First-principles data

1. benzaldehyde adsorbed on Si(100)-(2×1), with one Cl on each dimer atom, undissociated, 0.85 molecules/nm²: r²SCAN+rVV10 (remark: at best metastable, as a reacted form is lower in r2SCAN+rVV10) minimum nonbonded O(ads)···Cl(surf) distance 3.21 Å